PBEsol ΔSCF on HSE06 geometries gives a Zn atom (bonded to 3 O at 1.98 to 2.12 Å and 1 C at 2.00 Å; bonded to the added C; 3.6 Å into the amorphous InGaZn4O7 from the interface) at C on O's site with added H (charge -1; 1.6 Å into the amorphous InGaZn4O7 from the interface) in a stack of a-Al2O3-coated a-InGaZn4O7 (remark: atoms' shifts narrowly missed their lab check; one small model of the interface; a lower structure may be missing) a core-level shift (CLS) of Zn 2p from its mean binding energy inside the pristine (defect-free) amorphous InGaZn4O7 of -0.58 eV, an initial-state term of the Zn 2p XPS chemical shift, measured from the mean peak position within the amorphous InGaZn4O7 layer of the model without the defect of -0.18 eV and a Zn 2p final-state shift, referenced to the mean peak position in the interior of the pristine amorphous InGaZn4O7 of -0.40 eV.